Computed values

reaction Ru(EtCp)(dmpd)* → Ru(dmpd)* + (EtCp)* on Ru(10-15) precovered with 5.9 O per nm², 1.69 nm² cell, dmpd: 2,4-dimethylpentadienyl | rev-vdW-DF2 (remark: this method missed its lab check on clean surfaces' barriers; the barrier may be far too high, as the path may not begin at the reactant's lowest pose; the layer rearranges into a higher form than its reference, and a lower one may exist; the search may have missed a lower arrangement of the layer) | transition-state energy relative to the gas-phase reactant: -0.66 eV